The reaction Si-N + HBr → Si-Br + H-N of one molecule with one Si-N bond in Hf2Si2O5N2 (amorphous) (at one 1.78 Å bond picked for a low transition state, with the attacked Si bonded to 2 O and 2 N, and the leaving N to 1 Si and 3 Hf at angles of 98°, 112° and 136° to the bond, at the transition state) was studied in r2SCAN+rVV10 (remark: a learned potential made the glass; other bonds change too; the highest of 2 saddles; a higher saddle may lie on the way), where its Si–N distance (attacked atom to leaving atom) equals 1.92 Å, its distance between the attacked Si and the Br of the molecule equals 2.76 Å, its distance between the attacking molecule's bromine and the transferring hydrogen equals 2.27 Å and its leaving N–transferred H separation equals 1.05 Å.